{"formula": "Fe2Au5Si", "sg": "Pbam", "xc": "HSE06", "remark": "not the ground state", "net magnetic moment μ [μ_B/atom]": 0.9}
{"formula": "CoPt2", "sg": "I4/mmm", "xc": "PBEsol", "net magnetic moment μ [μ_B/atom]": 0.9}
{"formula": "RuFe2ZnC", "sg": "P4/mmm", "xc": "TM", "net magnetic moment μ [μ_B/atom]": 0.8}
{"formula": "Sr2Fe3O5", "sg": "Cmmm", "xc": "PBEsol", "net magnetic moment μ [μ_B/atom]": 0.9}
{"formula": "RbCrTeO6", "sg": "P312", "case": "pressure: 10 GPa", "xc": "PBEsol", "net magnetic moment μ [μ_B/atom]": 0.1}
{"formula": "RuAgCo", "sg": "Pmm2", "xc": "LDA (VWN)", "net magnetic moment μ [μ_B/atom]": 0.6}
{"formula": "Fe5Ga2Si", "sg": "I4/mmm", "case": "+1.5% biaxial strain in the (001) plane", "xc": "PBEsol", "net magnetic moment μ [μ_B/atom]": 0.3}
{"formula": "MnZn2WO6", "sg": "P1", "case": "spins parallel", "xc": "PBEsol+U", "net magnetic moment μ [μ_B/atom]": 0.5}
{"formula": "MnRh2Al4", "sg": "P4/mmm", "xc": "r2SCAN+SOC", "net magnetic moment μ [μ_B/atom]": 0.0}
{"formula": "FePdS2", "sg": "P-6m2", "case": "fixed VPdS2 cell", "xc": "r2SCAN+rVV10", "net magnetic moment μ [μ_B/atom]": 0.6}
{"formula": "FeCoPt6", "sg": "I4/mmm", "xc": "r2SCAN", "net magnetic moment μ [μ_B/atom]": 0.9}
{"formula": "Ti2Co4CuNi", "sg": "P4/mmm", "case": "at 10 GPa", "xc": "PBEsol", "net magnetic moment μ [μ_B/atom]": 0.3}
{"formula": "Cu2Cr3SbSe8", "sg": "R-3m", "case": "spins parallel", "xc": "WC", "net magnetic moment μ [μ_B/atom]": 0.6}
{"formula": "AgMnS2", "sg": "R3m", "case": "on the lattice of AgMnSe2", "xc": "OFR2", "net magnetic moment μ [μ_B/atom]": 1.0}
{"formula": "Cs2FeBrF6", "sg": "I4/mmm", "case": "-1.2% strain applied along the [110] axis", "xc": "r2SCAN", "net magnetic moment μ [μ_B/atom]": 0.5}
{"formula": "CaCu2Zn3O6", "sg": "P31m", "xc": "BLYP", "net magnetic moment μ [μ_B/atom]": 0.0}
{"formula": "ScCoF6", "sg": "R-3", "xc": "LDA", "net magnetic moment μ [μ_B/atom]": 0.5}
{"formula": "RuCo3Ni4Ge4", "sg": "P3m1", "xc": "PBEsol", "net magnetic moment μ [μ_B/atom]": 0.1}
{"formula": "InFeGaF6", "sg": "C2", "case": "moments alternating up-down-up-down", "xc": "PBEsol", "net magnetic moment μ [μ_B/atom]": 0.0}
{"formula": "ordered Fe3Sn0.5Si0.5", "sg": "P4/mmm", "case": "magnetic ordering: ferromagnetic", "xc": "LDA (VWN)", "net magnetic moment μ [μ_B/atom]": 1.3}
{"formula": "CrAu6In", "sg": "P4/mmm", "case": "magnetic ordering: ferromagnetic", "xc": "PBEsol", "net magnetic moment μ [μ_B/atom]": 0.5}
{"formula": "Ni2AuZn", "sg": "P4/mmm", "xc": "HSE06", "remark": "doubtful: the cell isn't fully relaxed", "net magnetic moment μ [μ_B/atom]": 0.3}
{"formula": "CoCu", "sg": "R-3m", "case": "pressure: 10 GPa", "xc": "LAK", "net magnetic moment μ [μ_B/atom]": 0.9}
{"formula": "FeSn2", "sg": "I4/mcm", "xc": "PBEsol+SOC", "net magnetic moment μ [μ_B/atom]": 0.5}
{"formula": "Co4PdPt3", "sg": "Cm", "case": "+0.75% shear strain between [100] and [010]", "xc": "r2SCAN", "net magnetic moment μ [μ_B/atom]": 1.2}
{"formula": "Co3Si", "sg": "Fm-3m", "case": "fixed Ru3Si cell", "xc": "LDA", "net magnetic moment μ [μ_B/atom]": 1.1}
{"formula": "BaYb2NiO5", "sg": "Immm", "xc": "PBEsol", "remark": "4f moments left out", "net magnetic moment μ [μ_B/atom]": 0.1}
{"formula": "CdMnSi", "sg": "P4/nmm", "case": "fixed MgMnSi cell", "xc": "PBEsol+SOC", "net magnetic moment μ [μ_B/atom]": 0.6}
{"formula": "AmOBr", "case": "sheet", "xc": "PBEsol", "net magnetic moment μ [μ_B/atom]": 2.0}
{"formula": "La2NiO4", "sg": "Cmce", "case": "pressure: 10 GPa", "xc": "PBEsol", "net magnetic moment μ [μ_B/atom]": 0.1}
{"formula": "IrNi3Cu4", "sg": "Cmm2", "xc": "optB88-vdW", "net magnetic moment μ [μ_B/atom]": 0.1}
{"formula": "AgFe4MnSe8", "sg": "F-43m", "xc": "SCAN+rVV10", "remark": "not the ground state", "net magnetic moment μ [μ_B/atom]": 1.1}